Within PET-OMat-S (machine-learned potential), RhCu (R-3m) is found to have a formation energy per atom of 0.07 eV atom⁻¹.
Within PBEsol, Co2ZrSi6 (P-3m1) is found to have a density of states within about 0.2 eV of the Fermi energy of 0.308 states/eV per atom.